r²SCAN gives a dilute Hf dopant in monoclinic NiPdSi$_{2}$ [P2$_{1}$/m] a dilute heat of solution of Hf of 0.17 eV, an enthalpy of solution of Hf at saturation of 2.12 eV and a volume change per Hf solute atom of 8.1 Å^3.

r²SCAN predicts that a dilute Hf solute in A15 Nb3Si [Pm-3n] has a dilute heat of solution of Hf of -0.53 eV, an enthalpy of solution of Hf at saturation of -0.19 eV and a volume change per Hf solute atom of 8.4 Å^3.